DFT results

Cr2PdTe6, neutral Te vacancy in a sheet, 36-atom cell, from the pure elements by DFT-HSE06 (remark: doubtful: it includes the strain energy of another functional's geometry) → defect formation energy 1.20 eV
monoclinic Ni$_{2}$Pd$_{2}$TiZrHfAs$_{4}$ [Pm], neutral Hf-site vacancy, 44-atom supercell, referenced to the pure elements by DFT-PBEsol → defect formation energy 3.31 eV
cubic ZrSc$_{6}$S$_{8}$ [Fm-3m], neutral S self-interstitial, 30-atom supercell, referenced to the pure elements by DFT-r2SCAN → defect formation energy 2.28 eV
TiMo2Si2C5 [R3m], neutral Si vacancy (site 1 of 2), 40-atom cell, from the pure elements by DFT-r2SCAN → defect formation energy 5.90 eV
hexagonal AlWNb$_{2}$C$_{2}$ [P6$_{3}$mc], neutral C-site vacancy (next to 3 Nb and 3 W), 48-atom supercell, referenced to the pure elements by PET-OMAD-S (machine-learned potential) → defect formation energy 0.50 eV
rhombohedral GaIn$_{3}$Mg$_{2}$O$_{8}$ [R-3m], neutral Mg-on-In antisite defect, 56-atom supercell, referenced to the pure elements by DFT-r2SCAN → defect formation energy -0.11 eV
orthorhombic BiCd$_{2}$AsO$_{6}$ [Cmc2$_{1}$], neutral O-site vacancy (site 2 of 4), 40-atom supercell, referenced to the pure elements by r2SCAN+D3(BJ)-ATM → defect formation energy 2.37 eV
Sr2SnGe2 [P4/mbm], neutral Ge vacancy, 30-atom cell, from the pure elements by r2SCAN+SOC (remark: doubtful: it includes the strain energy of another functional's geometry) → defect formation energy 0.61 eV
monoclinic InAu$_{4}$Pd [C2/m], neutral Pd-site vacancy, 36-atom supercell, referenced to the pure elements by PET-OMAD-S (machine-learned potential) → defect formation energy 0.90 eV
SnGe8Si3 [Pmm2], neutral Si vacancy (site 2 of 3), 24-atom cell, from the pure elements by optB88-vdW → defect formation energy 2.37 eV
Nb5W2Mo5 [C2/m], neutral Nb vacancy (next to 6 Mo, 6 Nb and 2 W), 36-atom cell, from the pure elements by r2SCAN+SOC → defect formation energy 4.12 eV
tetragonal Ni$_{5}$CoS$_{8}$ [I-4m2], neutral S self-interstitial, 28-atom supercell, referenced to the pure elements by DFT-HSE06 (remark: doubtful: it includes the strain energy of another functional's geometry) → defect formation energy 3.05 eV